DFT results

Task: estimate the LDA result for Ca1 Cd1 O1 S1 [P6$_3$mc, No. 186] (uniaxial strain ∥ [0001]: +1.5%, transverse dimensions constant).
Answer: hole conductivity effective mass (directional harmonic mean) 0.479 m_e

Q: What does r2SCAN give for ordered Ga$_{0.625}$Al$_{0.375}$Se$_{0.875}$S$_{0.125}$ [P3m1, No. 156] (pressurized to 1.5 GPa)?
A: The hole conductivity effective mass (directional harmonic mean) is 0.511 m_e.

Task: estimate the rev-vdW-DF2 result for Ge2 H2 S3 [R$\bar{3}$, No. 148] (under biaxial strain of -1.5% in the (0001) plane) (remark: doubtful: two programs disagree under rev-vdW-DF2).
Answer: hole conductivity effective mass (directional harmonic mean) 6.061 m_e

Task: estimate the r2SCAN result for Cs1 Hg1 N3 O6 [R3, No. 146] (remark: doubtful).
Answer: hole conductivity effective mass (directional harmonic mean) 1.354 m_e

Q: What does rVV10 give for Br4 Ge1 Pb1 [P2/m, No. 10] (remark: doubtful)?
A: The hole conductivity effective mass (directional harmonic mean) is 0.817 m_e.

Task: estimate the PBEsol result for B1 Ga1 N2 [R3m, No. 160].
Answer: hole conductivity effective mass (directional harmonic mean) 0.582 m_e, polycrystalline shear modulus in the Voigt-Reuss-Hill approximation 134.3 GPa, isotropic Young's modulus in the Voigt–Reuss–Hill (VRH) scheme 340.8 GPa, elastic stiffness coefficient c$_{11}$ 386.3 GPa and elastic stiffness coefficient c$_{12}$ 178.3 GPa

Task: estimate the MGGAC result for K2 Se5 [C2/m, No. 12].
Answer: hole conductivity effective mass (directional harmonic mean) 0.569 m_e

Q: What does PBEsol give for P2-type NaCoO$_2$ (+3% [1$\bar{1}$00]/[0001] shear strain) (remark: doubtful)?
A: The hole conductivity effective mass (directional harmonic mean) is 4.440 m_e.

Task: estimate the LDA result for ordered Al$_{0.5}$Ga$_{0.5}$Se [Cm, No. 8].
Answer: hole conductivity effective mass (directional harmonic mean) 0.373 m_e

Q: What does PBEsol give for ordered MgGa$_{0.5}$Al$_{1.5}$O$_4$ [R3m, No. 160] (under biaxial strain of -2.4% in the (10$\bar{1}$0) plane) (remark: doubtful)?
A: The hole conductivity effective mass (directional harmonic mean) is 3.005 m_e.

Task: estimate the HLE17 result for C1 Se2 [P4$_2$/mnm, No. 136] (pressurized to 4 GPa) (remark: doubtful).
Answer: hole conductivity effective mass (directional harmonic mean) 0.658 m_e

Q: What does r2SCAN+rVV10 give for α-SnSe [Pnma, No. 62]?
A: The hole conductivity effective mass (directional harmonic mean) is 0.316 m_e.
Experiment gives SnSe (Pnma) a hole mass of 0.15 m_e (orthorhombic, distorted NaCl).